Zn_S defect in a free-standing 2H-WS2 monolayer by r2SCAN+rVV10 (remark: a lower bound, as the guest's own compounds aren't counted; not checked against measurements) => formation energy of the neutral defect (W-rich, Zn from hcp Zn) 2.91 eV, formation energy of the neutral defect (S-rich, Zn from hcp Zn) 4.18 eV
ferroelectric o-phase (Pca21) Hf0.5Zr0.5O2 (001) layer between two grounded Mo (110) contacts, 8 cation planes, ordered alloy, bcc Mo strained to fit the film, single-domain abrupt model, P vs cubic fluorite, top-interface electrode layer of Ta instead of Mo by TASK on r2SCAN+rVV10 geometries (remark: not checked against measurements; such voltages were far off in lab checks, mostly with the wrong sign) => built-in potential difference at zero D field (electron SBH, top minus bottom) -0.32 V
monoclinic O2Zr, lanthanum at the zirconium position complexed with nitrogen at the oxygen position, net charge -1, electron spin 1/2, host O site with 4 bonds to Zr averaging 2.21 Å, symmetry close to C1 by r2SCAN on HSE06 geometries (remark: this charge is never the stable one) => total spin population on the La atoms 0.05 electrons, total spin population on the N atoms 0.79 electrons, total spin population on the O atoms 0.17 electrons, total spin population on the Zr atoms -0.01 electrons
AlCV2 [P63/mmc, No. 194], B bound to the C vacancy, B coordinated by 6 V, vacancy formation energy included, referenced to α-rhombohedral B and elemental C by PBEsol on rescaled r2SCAN geometries (remark: not checked against measurements) => energy of solution ΔE_sol (ZPE not included) 0.81 eV
HF attack on a GaCl2(H2O)-OGa(OH)2(H2O) cluster representing Ga2O3 with Ga–O bond rupture in aqueous medium, 3 extra explicit H2O, [etchant] = 1 M, incoming ligand coordinates to the metal first by PBE0-D3(BJ)/SMD//B3LYP-D4 (remark: this method missed its lab check; includes the metal's uptake of water; the metal may hold too few waters; forms with a further bridge, which can be much lower, were left out) => ΔG(separated reactants → reactant complex) at 25 °C 1.7 kJ mol⁻¹, activation free energy from the separated reactants to the first transition state (Ga–F bond formation) at 25 °C 25.7 kJ mol⁻¹, ΔG of the intermediate vs. separated reactants (bond intact, new ligand other than H2O on the metal, 25 °C) -22.7 kJ mol⁻¹, G_rel(TS2) at 25 °C (Ga–O bond rupture, isolated reactants = 0) 13.7 kJ mol⁻¹, ΔG(separated reactants → product complex) at 25 °C -12.4 kJ mol⁻¹
AlN, beryllium at the aluminum position complexed with carbon at the nitrogen position, charge +4, C1 symmetry, local vibrational mode: the 3rd highest of 3 by r²SCAN (remark: less sure, as it changed much in a smaller cell) => harmonic vibrational frequency shift on substituting ¹³C for the defect's ¹²C -3.2 cm-1
a Se vacancy with added N near the interface of amorphous Al2O3 on monolayer WSe2, 1.6 Å into the monolayer WSe2 from interface 1 by HSE06+D3(BJ) (remark: one site in one model) => total spin magnetization in charge state +1 0.00 Bohr magnetons, d(N–W), shortest bond of the N atom, q = +1 1.973 Å, IAO charge of the N atom, charge state +1 -0.62 e
V_Ga near the interface of Al2O3 with the (110) face of In0.5Ga0.5As, d = 1.0 Å from interface 1 on the In0.5Ga0.5As side, upper In0.5Ga0.5As (110) face contacting Al2O3, 3×As + 1×O coordination by HSE (remark: one site in one model; the defect moves or rebonds away from this site) => total spin magnetization in charge state +3 0.00 Bohr magnetons, shortest O-As internuclear distance across the vacancy with the defect in charge state +3 1.93 Å
Be/Sn co-doped rocksalt AlN with 16.7% Be and 16.7% Sn on the cation sites, unstressed, disorder represented by a single Al32Be8Sn8N48 quasirandom cell by r2SCAN+rVV10 => effective coordination number of N 5.0, average bond length of N 1.996 Å
the reaction Ti(CH3)2Cp2* → Ti(CH3)2(Cp)* + (Cp)* on Si-terminated C54-TiSi2(111) precovered with 8.8 Si per nm², 1.82 nm² cell by harmonic transition-state theory on RPBE//rev-vdW-DF2 (remark: the search may have missed a lower arrangement of the layer; may be too fast, as any rise to the separated fragments isn't counted) => log10 of the reaction probability per incident gas molecule at 300 °C -20.9
decomposition of Si3H8* to SiH3SiHSiH3* + H* over silicon-terminated tetragonal WSi2(112) with preadsorbed bromine (6.4 atoms/nm²), slab area 1.24 × 10⁻¹⁴ cm² per cell by harmonic transition-state theory on r2SCAN+rVV10//rev-vdW-DF2 (remark: the same calculation in rev-vdW-DF2 missed its lab check on clean surfaces' barriers; the surface itself rearranges; the layer has a lower arrangement that the search missed; the layer rearranges into a higher form than its reference, and a lower one may exist) => log10 k_fwd (s⁻¹) at 200 °C 1.2, log10 k_fwd (s⁻¹) at 300 °C 2.9, log10 k_fwd (s⁻¹) at 400 °C 4.1
m-HfO2 in P21/c with S replacing anions on 3.12% of anion sites, fully relaxed Hf32O62S2 supercell by r2SCAN+rVV10 (remark: not checked against measurements) => orientationally averaged ε∞ 4.81
HCO adsorbed on Ir(111) precovered with 1.9 (EtCp) per nm², 1.61 nm² cell by r2SCAN+rVV10//rev-vdW-DF2 (remark: the same calculation in rev-vdW-DF2 missed its lab check on clean surfaces) => ΔE_form with CH4, H2O and H2 gases as the energy reference 1.32 eV
amorphous In-Ga-Zn oxide (In:Ga:Zn = 1:2:1), O atom (bonded to 3 Ga; 2.76 Å from the defect) at an O vacancy holding one H (charge +1; as H on metal; the missing O was bonded to 2 Ga and 1 Zn; nearest metals Ga at 1.6 Å, Zn at 2.6 Å, Ga at 2.7 Å, Ga at 2.9 Å and Ga at 3.1 Å) by HSE06 on r2SCAN geometries (remark: such values missed their lab check; a learned potential made the glass) => ¹⁷O QCC (C_Q) 6.03 MHz
MoP [P-6m2, No. 187], vacancy-mediated migration of titanium, replacing molybdenum, with a molybdenum-site vacancy as its partner by optB86b-vdW on r2SCAN geometries (remark: not checked against measurements; a structure wasn't relaxed in its final electronic state; a saddle isn't fully relaxed; activation energies built on it missed their lab check) => migration barrier within the (001) plane 3.98 eV, upper bound on the 3D migration barrier 5.39 eV, highest saddle-point energy for solute jumps, relative to the most stable solute–vacancy pair 2.96 eV
alpha-cristobalite SiO2 (101) surface carrying 4.9 × 10¹⁴ single silanols/cm², band of the O-H stretch of OH bonded to Si (one mode per cell) at the reacting site before the step O-SiMe3* + SiH2(NEt2)2 → O-SiH2(NEt2)* + SiMe3(NEt2) (earlier: SiMe3(NMe2) binds at O-H and loses NMe2 as HNMe2), computational cell 1.6 nm² in area by GGA-PBEsol => d_avg of the bonds involved in the stretching mode 0.975 Å